First-principles data

Sr₂Sc₇Hf₂In₃C₂O₂N [P4mm], (001)-oriented surface; r2SCAN; E_surf 0.38 J m-2
LiCuZnSiS₄ [I-4], (110)-oriented surface; r2SCAN; E_surf 0.69 J m-2
Ta₅CN₄ [Amm2], (001)-oriented surface; r2SCAN; E_surf 3.08 J m-2
ScCu4Au [F-43m], (311) surface; r2SCAN; E_surf 1.66 J m-2
CsGaSe₂-mC16, (110)-oriented surface; r2SCAN+rVV10; E_surf 0.20 J m-2
MgF₂ [Fd-3m], (111)-oriented surface; r2SCAN+rVV10 (remark: may be polar); E_surf 0.80 J m-2
Mo₃TeS₅ [Cmc2₁], (001)-oriented surface; r2SCAN+rVV10; E_surf 0.20 J m-2
Fe₅SiN₆ [C2], (111)-oriented surface; r2SCAN; E_surf 1.77 J m-2